DFT results

nickel (Ni)
functional: revPBE
D(E) averaged from about 0.2 eV below to about 0.2 eV above E_F: 1.726 states/eV per atom
average electron speed at the Fermi level: 2.732 10⁵ m/s
spin polarization P close to the Fermi level: -79.88 %
arithmetic mean of the Voigt and Reuss shear moduli: 89.22 GPa
VRH Young's modulus: 230.0 GPa
C11: 256.3 GPa
experiment: shear modulus 76 GPa (fcc), Young's modulus 207 GPa (fcc, average), C11 244 GPa (fcc, single crystal)

Al2PAs (P3m1), +1.2% shear strain between [1-100] and [0001]
functional: HSE06@PBE
calculated energy gap: 2.39 eV

YPt2Pb2 (#139)
functional: PET-OMat-S (machine-learned potential)
ΔH_f: -0.22 eV atom⁻¹

Ge2Si (Pmn21), -1.5% uniaxial strain along [001]
functional: rev-vdW-DF2
calculated direct gap E_g,dir: 0.437 eV

ordered W0.5Mo0.5S2, ultrathin sheet, both in-plane lattice constants changed by -0.75%
functional: GFN1-xTB (tight binding)
total energy per atom referenced to zero strain: 1.306 meV per atom
mean in-plane 2D stress (positive = tensile): -0.947 N/m

skippenite (Bi2Se2Te) (#166), +1.6% uniaxial deformation along [11-20]
functional: PBE+D3(BJ)
c-axis lattice parameter: 28.70 Å
volumetric mass density: 7.799 g cm⁻³
nearest-neighbor distance averaged over all atoms: 2.944 Å
smallest first-neighbour distance of bismuth: 2.874 Å
longest Bi–neighbour distance in the first coordination sphere: 3.227 Å
experiment: unstrained Bi2Se2Te (skippenite, R-3m): density 7.94 g/cm³ (calculated from X-ray cell); unstrained Bi2Se2Te (tetradymite-type, R-3m): a = 4.183, c = 29.137 Å

WCo7 (#123)
functional: PBEsol
volumetric mass density: 11.33 g cm⁻³
nearest-neighbor distance averaged over all atoms: 2.459 Å
cell parameter a: 3.534 Å
c-axis lattice parameter: 6.995 Å
mean bond length between the W site and its 12 nearest neighbours: 2.518 Å

HfZrTi2O8 (I-4m2)
functional: SevenNet-0+D3(BJ) (machine-learned potential)
ΔH_f: -3.21 eV atom⁻¹